DFT results

Crystal & Case & Method & Distance between the boron solute and its closest nickel neighbor [Å] & Distance between the boron solute and its closest silicon neighbor [Å] & q$_{Bader}$ of the B solute [e] & Site volume of the B solute from Voronoi tessellation [Å³] \\
\hline
interstitial B at the (011) twin boundary in MnP-type NiSi & most stable site, one solute atom per 0.66 nm² & DFT-r2SCAN & 1.91 & 2.00 & -1.09 & 9.5 \\